Within r2SCAN+D3(BJ), molybdenum diarsenide in #12 is found to have a density of states N(E) averaged over approximately E$_{F}$ ± 0.2 eV of 0.312 states/eV per atom.
α-oxygen (O) (at 4.5 GPa) was studied in sX-LDA (remark: without LO-TO splitting), where its highest optical phonon frequency at Γ equals 1841 cm-1.
Within r2SCAN, ZrTa$_{2}$AsP$_{2}$ in #38 is found to have a formation energy of -0.97 eV per atom.
Pb$_{3}$S$_{2}$Se in #139 (at 4 GPa) was studied in HSE06, where its computed lowest direct band-gap energy E$_{dir}$ equals 0.544 eV.
Within PBEsol, MoLuN$_{3}$ in #40 is found to have a volume per atom of 13.8 Å³ per atom.
CuLa in #194 was studied in PBEsol, where its volume per atom equals 24.1 Å³ per atom.
Within rVV10, TiNbSe4 in P2/m is found to have a volume per atom of 22.6 Å³ per atom.
SrLuAgSe3 in Cmcm was studied in SevenNet-0 (machine-learned potential), where its wavenumber of the lowest-lying optical phonon at the Brillouin zone centre (negative if imaginary) equals 27.66 cm-1.
NiCoHfSi$_{3}$ in #160 (at 6 GPa) was studied in PET-OMat-S (machine-learned potential) (remark: without LO-TO splitting), where its highest optical phonon frequency at Γ equals 360 cm-1.
ordered Pd$_{4}$Te$_{0.5}$S$_{0.5}$ in #81 (-0.8% biaxial strain in the (001) plane) was studied in CHGNet 0.3.0 (machine-learned potential) (remark: without LO-TO splitting), where its highest optical phonon frequency at Γ equals 244 cm-1.
tetradymite-type Bi$_{2}$Se$_{2}$Te (+3.6% shear strain between [1-100] and [11-20]) was studied in GFN1-xTB (tight binding), where its E(ε) − E(0) equals 2.060 meV per atom and its shear component of the stress tensor equals 0.681 GPa.
InLu in #123 was studied in HSE06, where its volume per atom equals 25.2 Å³ per atom.
Within MGGAC, ordered Mg$_{0.25}$Cd$_{0.75}$Se in #156 is found to have a computed E$_{gap}$ of 2.21 eV.
Within PET-OMat-S (machine-learned potential), Ru2GeGa in P4/mmm is found to have an elastic constant C$_{44}$ of 41.86 GPa, a Hill-averaged Poisson ratio of 0.353, a v$_{L}$ (polycrystal) of 5.271 km/s, a S-wave velocity of the polycrystalline material of 2.513 km/s and a Debye characteristic temperature from elastic data of 349.8 K.
AlGaIn2Sb4 in P3m1 was studied in HSE06, where its formation energy equals -0.22 eV per atom.
ZnKSO$_{4}$F in #15 was studied in SevenNet-l3i5 (machine-learned potential), where its formation energy equals -1.78 eV per atom.